First-principles data

Formula	Space group	Case	Method	Result
Fr2AgBiBr5Cl	I4mm	-	HSE06	computed band gap 2.28 eV
Br2CsIn	R-3m	under biaxial strain of +2.25% in the (0001) plane, other dimensions fixed	CHGNet 0.3.0 (machine-learned potential)	strain energy per atom 1.935 meV per atom; average in-plane normal stress (+ tensile, − compressive) 0.358 GPa
Ti4AlSn	C2/m	-	r2SCAN-L	near-Fermi-level density of states (DOS, window half-width ≈ 0.2 eV) 0.683 states/eV per atom
ordered Ta0.5Nb2.5N5	Cm	-	PBEsol	direction-averaged hole mass mh (harmonic mean) 0.539 m_e; GH 91.73 GPa; isotropic Young's modulus in the Voigt–Reuss–Hill (VRH) scheme 243.8 GPa; maximum zone-centre vibrational frequency of the computational cell 840.5 1/cm; mixing energy relative to Ta3N5 and Nb3N5 in the Cmcm structure 0.973 meV per atom; ν_VRH 0.329
ISeY	Pmmn	under biaxial strain of -3% in the (001) plane, other dimensions fixed	MACE-MPA-0+D3(BJ) (machine-learned potential)	lowest zone-center optical phonon frequency (negative if imaginary) 39.68 1/cm
LiNi5	P4/mmm	-	PBEsol+DMFT	long-time d-shell moment in the paramagnet (maximum over sites) 0.322 μB; largest equal-time local magnetic moment of any d shell 1.040 μB; quasi-particle mass in units of the bare band mass 2.264
CaInPdRu	F-43m	-	HISS+SOC	lowest zone-center optical phonon frequency (negative if imaginary) 135.2 1/cm
AsGaIn3P3	R3m	-	PET-OMat-S (machine-learned potential)	volume per atom 25.8 Å3/atom